First-principles data

We ran HSE06 on r2SCAN geometries on an O atom (bonded to 3 Ga and 1 Zn; to 2 Ga and 1 Zn without the defect; 3.16 Å from the defect) at an O vacancy holding one H (charge +1; as H on metal; the missing O was bonded to 1 In and 2 Ga; nearest metals Ga at 1.8 Å, In at 2.1 Å, Ga at 2.8 Å, Ga at 3.2 Å and Ga at 3.2 Å) in amorphous oxide with a metal composition of In:Ga:Zn = 1:3:2 (remark: such values missed their lab check; a learned potential made the glass; the sign means little, as η is near 1) and found that its NQCC C_Q for ¹⁷O is -3.94 MHz.
When an O atom (bonded to 1 Ga and 3 Zn at 1.85 to 2.13 Å) in amorphous In-Ga-Zn oxide (In:Ga:Zn = 1:3:6) (defect-free, quenched sample 4) is calculated with r2SCAN with semicore states (remark: such values missed their lab check; a learned potential made the glass), the NQCC C_Q for ¹⁷O is 1.85 MHz.
We ran r2SCAN meta-GGA on an O atom (bonded to 2 In and 2 Zn; 2.99 Å from the defect) at an O vacancy (charge +2; the missing O was bonded to 1 In, 1 Ga and 2 Zn; nearest metals Ga at 2.0 Å, Zn at 2.1 Å, Zn at 2.6 Å, In at 2.7 Å and Zn at 3.2 Å) in amorphous oxide with a metal composition of In:Ga:Zn = 1:1:4 (remark: such values missed their lab check; a learned potential made the glass; includes a lasting rearrangement of the glass) and found that its NQCC C_Q for ¹⁷O is 3.97 MHz and its quadrupole asymmetry parameter η is 0.32.
We ran r2SCAN meta-GGA on an O atom (bonded to 1 In, 1 Ga and 1 Zn; 3.65 Å from the defect) at interstitial H (charge -1; as H on metal; nearest metals In at 1.8 Å, In at 2.0 Å, In at 2.9 Å, Zn at 3.0 Å and Zn at 3.0 Å) in amorphous In-Ga-Zn oxide (In:Ga:Zn = 1:1:2) (remark: such values missed their lab check; a learned potential made the glass; usually not the lowest form at this charge; includes a lasting rearrangement of the glass) and found that its NQCC C_Q for ¹⁷O is 4.40 MHz and its quadrupole asymmetry parameter η is 0.58.
We ran r2SCAN meta-GGA on an O atom (bonded to 3 In and 1 Zn; 3.83 Å from the defect) at an O vacancy (charge 0; the missing O was bonded to 3 In and 1 Zn; nearest metals Zn at 1.9 Å, In at 2.0 Å, In at 2.1 Å, In at 2.3 Å and In at 3.7 Å) in amorphous In-Ga-Zn oxide (In:Ga:Zn = 4:1:1) (remark: such values missed their lab check; a learned potential made the glass; it may ionize in a larger cell) and found that its NQCC C_Q for ¹⁷O is -2.83 MHz and its quadrupole asymmetry parameter η is 0.49.
When an O atom (bonded to 2 In and 1 Zn; 3.20 Å from the defect) at interstitial H (charge -1; as a hydroxyl; nearest metals Ga at 2.3 Å, Zn at 2.4 Å, In at 2.6 Å, Zn at 2.9 Å and In at 3.0 Å) in low-density a-InGaZnO$_{4}$ (ρ = 4.75 g/cm³) is calculated with LAK on r2SCAN geometries (remark: such values missed their lab check; a learned potential made the glass; metals trap two of the electrons, and in HSE06 such forms are almost never as stable as charge +1), the NQCC C_Q for ¹⁷O is 4.87 MHz.
When an O atom (bonded to 4 In; 2.90 Å from the defect) at an O vacancy (charge 0; the missing O was bonded to 2 In and 1 Ga; nearest metals In at 1.6 Å, In at 1.8 Å, In at 2.7 Å, Ga at 2.8 Å and Ga at 3.4 Å) in amorphous oxide with a metal composition of In:Ga:Zn = 2:1:1 is calculated with LAK on r2SCAN geometries (remark: such values missed their lab check; a learned potential made the glass), the NQCC C_Q for ¹⁷O is 3.41 MHz.
When an O atom (bonded to 4 In at 2.08 to 2.29 Å) in amorphous oxide with a metal composition of In:Ga:Zn = 10:1:1 (melt-quench model no. 1, without defects) is calculated with HSE06 on r2SCAN geometries (remark: such values missed their lab check; a learned potential made the glass), the NQCC C_Q for ¹⁷O is -2.27 MHz.
We ran r2SCAN with semicore states on an O atom (bonded to 3 In at 2.02 to 2.17 Å) in amorphous In2O3 (defect-free, quenched sample 2) (remark: such values missed their lab check; a learned potential made the glass; the sign means little, as η is near 1) and found that its NQCC C_Q for ¹⁷O is 4.22 MHz.
We ran LAK on r2SCAN geometries on an O atom (bonded to 3 Ga; 3.43 Å from the defect) at an O vacancy (charge 0; the missing O was bonded to 1 In and 3 Ga; nearest metals In at 1.8 Å, Ga at 2.0 Å, Ga at 2.3 Å, Ga at 2.3 Å and Zn at 3.5 Å) in amorphous oxide with a metal composition of In:Ga:Zn = 2:3:1 (remark: such values missed their lab check; a learned potential made the glass) and found that its NQCC C_Q for ¹⁷O is 5.09 MHz.
When an O atom (bonded to 2 Ga and 1 Zn at 1.84 to 1.98 Å) in amorphous Ga-Zn oxide (Ga:Zn = 1:1) (defect-free, quenched sample 2) is calculated with HSE06 on r2SCAN geometries (remark: such values missed their lab check; a learned potential made the glass), the NQCC C_Q for ¹⁷O is 4.65 MHz.
We ran HSE06 on r2SCAN geometries on an O atom (bonded to 2 In and 1 Zn; 3.15 Å from the defect) at an O vacancy holding two H (charge 0; as two H on metals; the missing O was bonded to 4 In; nearest metals In at 2.1 Å, In at 2.2 Å, In at 2.6 Å, In at 2.6 Å and In at 3.3 Å) in amorphous In-Ga-Zn oxide (In:Ga:Zn = 4:2:3) (remark: such values missed their lab check; a learned potential made the glass) and found that its NQCC C_Q for ¹⁷O is 5.05 MHz.
When an O atom (bonded to 2 Ga and 1 Zn; 3.88 Å from the defect) at interstitial H (charge +1; as a hydroxyl; nearest metals Zn at 2.4 Å, In at 2.6 Å, Ga at 2.6 Å, In at 2.8 Å and In at 3.1 Å) in amorphous oxide with a metal composition of In:Ga:Zn = 5:1:3 is calculated with r2SCAN meta-GGA (remark: such values missed their lab check; a learned potential made the glass), the NQCC C_Q for ¹⁷O is 4.48 MHz and the quadrupole asymmetry parameter η is 0.52.
When an O atom (bonded to 3 Ga; 3.54 Å from the defect) at an O vacancy holding one H (charge +1; as H on metal; the missing O was bonded to 3 Ga; nearest metals Ga at 1.8 Å, Ga at 2.2 Å, Ga at 2.4 Å, Ga at 3.3 Å and Ga at 3.5 Å) in amorphous gallium-zinc oxide (5:1 Ga:Zn) is calculated with r2SCAN meta-GGA (remark: such values missed their lab check; a learned potential made the glass), the NQCC C_Q for ¹⁷O is 5.95 MHz and the quadrupole asymmetry parameter η is 0.27.
We ran r2SCAN meta-GGA on an O atom (bonded to 2 In and 1 Ga; to 3 In and 1 Ga without the defect; 3.72 Å from the defect) at interstitial H (charge +1; as a hydroxyl; nearest metals In at 2.3 Å, Ga at 2.6 Å, In at 2.6 Å, In at 2.7 Å and Ga at 2.9 Å) in amorphous oxide with a metal composition of In:Ga:Zn = 2:2:1 (remark: such values missed their lab check; a learned potential made the glass) and found that its NQCC C_Q for ¹⁷O is 5.14 MHz and its quadrupole asymmetry parameter η is 0.26.
When an O atom (bonded to 3 In and 1 Zn; 3.00 Å from the defect) at an O vacancy holding two H (charge 0; as two H on metals; the missing O was bonded to 3 In and 1 Zn; nearest metals Zn at 1.9 Å, In at 2.1 Å, In at 2.2 Å, In at 2.7 Å and Zn at 3.2 Å) in amorphous In-Zn oxide (In:Zn = 1:1) is calculated with r2SCAN meta-GGA (remark: such values missed their lab check; a learned potential made the glass), the NQCC C_Q for ¹⁷O is -2.78 MHz and the quadrupole asymmetry parameter η is 0.51.
We ran HSE06 on r2SCAN geometries on an O atom (bonded to 4 In; 3.44 Å from the defect) at an O vacancy holding one H (charge +1; as H on metal; the missing O was bonded to 2 In and 1 Ga; nearest metals In at 2.0 Å, In at 2.1 Å, Ga at 2.8 Å, In at 3.1 Å and Ga at 3.2 Å) in amorphous In-Ga oxide (In:Ga = 2:1) (remark: such values missed their lab check; a learned potential made the glass; includes a lasting rearrangement of the glass) and found that its NQCC C_Q for ¹⁷O is 2.91 MHz.
When an O atom (bonded to 3 In at 2.01 to 2.21 Å) in amorphous indium-gallium oxide (1:1 In:Ga) (melt-quench model no. 4, without defects) is calculated with LAK on r2SCAN geometries (remark: such values missed their lab check; a learned potential made the glass), the NQCC C_Q for ¹⁷O is 5.32 MHz.
When an O atom (bonded to 3 In and 1 Zn; 3.95 Å from the defect) at an O vacancy holding one H (charge +1; as H on metal; the missing O was bonded to 2 In, 1 Ga and 1 Zn; nearest metals In at 2.0 Å, In at 2.2 Å, Ga at 2.3 Å, Zn at 2.9 Å and Ga at 3.3 Å) in amorphous In-Ga-Zn oxide (In:Ga:Zn = 3:1:2) is calculated with r2SCAN meta-GGA (remark: such values missed their lab check; a learned potential made the glass), the NQCC C_Q for ¹⁷O is 1.36 MHz and the quadrupole asymmetry parameter η is 0.73.
We ran r2SCAN meta-GGA on an O atom (bonded to 2 In and 1 Zn; to 2 In and 2 Zn without the defect; 1.45 Å from the defect) at an O vacancy holding two H (charge +2; as one H on metal and a hydroxyl; the missing O was bonded to 1 In and 3 Zn; nearest metals Zn at 1.8 Å, In at 2.0 Å, Zn at 2.4 Å, Zn at 2.4 Å and In at 3.6 Å) in amorphous oxide with a metal composition of In:Ga:Zn = 5:1:6 (remark: such values missed their lab check; a learned potential made the glass; includes a lasting rearrangement of the glass) and found that its NQCC C_Q for ¹⁷O is 2.73 MHz and its quadrupole asymmetry parameter η is 0.28.
When an O atom (bonded to 3 Ga; 2.54 Å from the defect) at an O vacancy holding one H (charge -1; as H on metal; the missing O was bonded to 3 Ga; nearest metals Ga at 1.3 Å, Ga at 1.8 Å, Ga at 2.5 Å, Ga at 3.0 Å and Ga at 3.1 Å) in a-Ga$_{2}$O$_{3}$ is calculated with r2SCAN meta-GGA (remark: such values missed their lab check; a learned potential made the glass; metals trap two of the electrons, and in HSE06 such forms are almost never as stable as charge +1), the NQCC C_Q for ¹⁷O is 6.56 MHz and the quadrupole asymmetry parameter η is 0.58.
When an O atom (bonded to 2 Ga and 1 Zn; 3.10 Å from the defect) at an O vacancy holding one H (charge -1; as H on metal; the missing O was bonded to 4 Zn; nearest metals Zn at 1.6 Å, Zn at 1.8 Å, Zn at 1.9 Å, Zn at 2.1 Å and Zn at 2.9 Å) in amorphous gallium-zinc oxide (1:2 Ga:Zn) is calculated with LAK on r2SCAN geometries (remark: such values missed their lab check; a learned potential made the glass; it may ionize in a larger cell; metals trap two of the electrons, and in HSE06 such forms are almost never as stable as charge +1), the NQCC C_Q for ¹⁷O is 3.93 MHz.
We ran HSE06 on r2SCAN geometries on an O atom (bonded to 2 Ga and 2 Zn; 3.29 Å from the defect) at interstitial H (charge -1; as a hydroxyl; nearest metals Zn at 2.5 Å, In at 2.6 Å, Ga at 2.6 Å, Zn at 2.6 Å and Zn at 2.7 Å) in amorphous In-Ga-Zn oxide (In:Ga:Zn = 2:1:2) (remark: such values missed their lab check; a learned potential made the glass; it may ionize in a larger cell; metals trap two of the electrons, and in HSE06 such forms are almost never as stable as charge +1) and found that its NQCC C_Q for ¹⁷O is 4.04 MHz.
We ran HSE06 on r2SCAN geometries on an O atom (bonded to 1 In and 3 Zn; to 2 In and 2 Zn without the defect; 3.89 Å from the defect) at interstitial H (charge +1; as a hydroxyl; nearest metals Zn at 2.4 Å, Zn at 2.4 Å, In at 2.6 Å, Zn at 2.8 Å and Zn at 2.9 Å) in amorphous oxide with a metal composition of In:Ga:Zn = 3:1:1 (remark: such values missed their lab check; a learned potential made the glass) and found that its NQCC C_Q for ¹⁷O is 4.48 MHz.
When an O atom (neighbours In at 2.11 Å (which has 5 O), In at 2.13 Å (6 O), In at 2.30 Å (5 O), In at 2.38 Å (6 O); 1.7 Å from the defect) at an O vacancy (charge +2; the missing O was bonded to 3 In; nearest metals In at 2.0 Å, In at 2.3 Å, In at 2.7 Å, In at 3.2 Å and In at 3.3 Å) in amorphous indium-zinc oxide (5:1 In:Zn) is calculated with HSE06 on r2SCAN geometries (remark: such values missed their lab check; a learned potential made the glass), the NQCC C_Q for ¹⁷O is -2.30 MHz and the quadrupole asymmetry parameter η is 0.36.